{"compound": "a-InGaZnO4 with interstitial H", "system": "mean over samples, Fermi level at the conduction band minimum, against ½H2", "method": "HSE", "remark": "a learned potential made the glass; not checked against measurements", "lowest defect formation energy over all sites, charge state +1 [eV]": -1.07, "defect formation energy at the lowest-energy site (q = -1, only the hydride counted for q = -1) [eV]": 0.64}
{"compound": "interstitial H in amorphous In-Ga-Zn oxide (In:Ga:Zn = 1:1:2)", "system": "162-atom sample no. 2, Fermi level at the conduction band minimum, against ½H2", "method": "r²SCAN", "remark": "a learned potential made the glass; not checked against measurements", "lowest defect formation energy over all sites, charge state +1 [eV]": -0.96, "defect formation energy at the lowest-energy site (q = -1, only the hydride counted for q = -1) [eV]": 0.49}
{"compound": "interstitial H in amorphous In-Ga-Zn oxide (In:Ga:Zn = 1:3:2)", "system": "168-atom sample no. 8, Fermi level at the conduction band minimum, against ½H2", "method": "DD-PBE0", "remark": "a learned potential made the glass; not checked against measurements", "lowest defect formation energy over all sites, charge state +1 [eV]": -0.25, "defect formation energy at the lowest-energy site (q = -1, only the hydride counted for q = -1) [eV]": -0.10}